Task: estimate the r²SCAN result for TiRhBi (space group F-43m).
Answer: nearest neighbours (Rh–Bi) 2.70 Å and nearest neighbours (Ti–Rh) 2.70 Å

Q: What does r²SCAN give for Hf₃NiAl₂C (space group Fd3̄m)?
A: The interband ε2 (0.5 eV) is 37, the interband ε2 (0.75 eV) is 47, the interband ε2 (1 eV) is 35, the interband ε2 (1.25 eV) is 28, the interband ε2 (1.5 eV) is 32 and the interband ε2 (2 eV) is 18.